Simulation summary

compound	system	method	remark	result
a-SiO₂ with 4.1 F atoms/nm²	etch step (*O)SiF3 + COF2(g) → *OCOF + SiF4(g) (COF2 breaking the last Si-O back bond; once the site has reacted with 1 HF), four-coordinate Si site, Si-F = 1.56/1.57/1.57 Å and Si-O = 1.61 Å in the initial state, 1.61 Å bond dissociates, 1.45 nm² periodic cell	r2SCAN+rVV10	one edge is a state of the slab's back; one patch of a glass that a learned potential made; one site of one small amorphous model; the surface is metastable, as it has a lower form	calculated gap of the thin slab with its surface states (before the step) 6.46 eV; calculated gap of the thin slab with its surface states (after the step, with any gaseous product gone) 6.45 eV
(2×1) Si(100) with one hydrogen atom chemisorbed on each atom of the surface dimers	etch step (*Si)2(*SiH)SiF + HF(g) + H2O(g) → (*Si)(*SiH)SiF2 + *SiH + H2O(g) (HF breaking the Si-Si back bond, with H2O as the proton's relay; biaxially strained by +2%), simulation cell of 1.23 nm²	HSE06-D3(BJ)//r2SCAN+rVV10	its k-points omit Γ, so the gap may be too wide; the saddle covers only part of the step	calculated gap of the thin slab with its surface states (at the transition state) 1.73 eV
(0001) surface of β-Si₃N₄ terminated by NH₂ (6.0 nm⁻²) and NH (6.0 nm⁻²)	etch step (*N)2(*NH)SiF + H2O(g) → (*N)2SiF(OH)···*NH2 (H2O adding across the Si-N back bond (to *NH); biaxially strained by -2%), simulation cell of 1.44 nm²	HSE06-D3(BJ)//r2SCAN+rVV10	-	calculated gap of the thin slab with its surface states (before the step) 4.23 eV; highest occupied level of the slab (before the step, relative to vacuum) -4.98 eV; lowest unoccupied level of the slab (before the step, relative to vacuum) -0.75 eV; calculated gap of the thin slab with its surface states (at the transition state) 4.27 eV; calculated gap of the thin slab with its surface states (with the products adsorbed) 4.15 eV